DFT results

| Crystal | Space group | Case | Method | Remark | Result |
|---|---|---|---|---|---|
| PtSc₆Te₂(10-10) | P-62m | film thickness 20.1 Å | hybrid DFT (HSE06) | - | work function 3.32 eV |
| MoReS3Te | Pm | sheet, 1 layer | vdW-DF2 | - | N(E) within ~0.2 eV of EF 0.650 states/eV per atom |
| Br₆GePb₂ | P-31m | neutral Pb-on-Br antisite defect (Pb_Br), 27 atoms per supercell | r2SCAN+rVV10 | - | average outward relaxation of the first-neighbor shell around the defect -0.158 Å; maximum host-atom displacement 0.398 Å |
| Y2Zn5Si | P21/m | - | DFT (r2SCAN) | - | N(E) within ~0.4 eV of EF 0.327 states/eV per atom |
| cubic double perovskite AlNbO₆Sr₂ | - | P replacing O (P_O), 1/24 substitution | DD-RSH-CAM | doubtful: the run may have ended in a false, metastable or unconverged electronic or spin state | computed widest band gap in the vicinity of the Fermi level 2.596 eV; computed HOMO-LUMO gap 0.000 eV; largest on-site spin moment 0.397 μ_B |
| Cd₃Hg₃MgS₇ | P1 | Al replacing Cd (Al_Cd) (site 1 of 3), 1/6 substitution | hybrid DFT (HSE06) | - | computed widest band gap in the vicinity of the Fermi level 1.280 eV; computed HOMO-LUMO gap 0.000 eV |
| AuAgCuIn3 | C2/m | (110) surface, 4.7 Å film | GAM | doubtful: it includes the strain energy of another functional's geometry | E_surf 0.52 J/m² |
| W3Mo5 | P4mm | Pb substituting for Mo (site 2 of 4), 1 in 20 | hybrid DFT (HSE06) | - | N(E) within ~0.4 eV of EF 0.376 states/eV per atom |
| SeTaTe | P3m1 | nanosheet, thickness 1 layer | rev-vdW-DF2 | doubtful | work function 4.73 eV |
| AgHf₃Mn₂ | P4/mmm | - | PET-OMat-S (machine-learned potential) | - | Voigt–Reuss–Hill shear modulus 45.43 GPa; VRH-averaged elastic modulus E 121.6 GPa; elastic tensor component C11 228.8 GPa; elastic tensor component C12 81.47 GPa; elastic tensor component C13 87.82 GPa; elastic tensor component C33 167.1 GPa |
| Hf3ZrTiSe9Cl | - | sheet, far pair | hybrid DFT (HSE06) | - | N(E) within ~0.4 eV of EF 0.280 states/eV per atom |
| AgBiCaSr | F-43m | neutral Bi-on-Sr antisite defect (Bi_Sr), 32 atoms per supercell | ωB97X | doubtful: the k-mesh, or the interpolation on it, may be too coarse | computed widest band gap in the vicinity of the Fermi level 3.526 eV; computed HOMO-LUMO gap 3.526 eV; total spin moment per cell 3 μ_B; largest on-site spin moment 0.162 μ_B |
| TiSn3S8 | C2/m | In substituting for Sn (site 1 of 2), 1 in 6 | hybrid DFT (HSE06) | - | computed widest band gap in the vicinity of the Fermi level 0.899 eV; computed HOMO-LUMO gap 0.000 eV |
| AlGaIn₄Zr₆ | I4/mmm | - | PET-OMAD-S (machine-learned potential) | - | Voigt–Reuss–Hill shear modulus 49.93 GPa; VRH-averaged elastic modulus E 128.8 GPa; highest Gamma-point phonon wavenumber of the calculated cell 319.8 cm⁻¹; mixing energy relative to Zr₃In₂Al and Zr₃In₂Ga in the P4/mmm structure 2.871 meV/atom; Poisson's ratio (Hill) 0.289; polycrystalline longitudinal sound velocity 4.728 km s⁻¹ |
| CuPt₂Zn | R-3m | - | WC | - | N(E) within ~0.4 eV of EF 0.470 states/eV per atom |
| FeGeNi | P-62m | - | DFT (r2SCAN) | - | D_calc 8.247 g/cm3; mean NN distance 2.379 Å; unit cell dimension a 6.070 Å; c-axis length 3.543 Å; avg. distance from Ni to its 4 NNs 2.325 Å |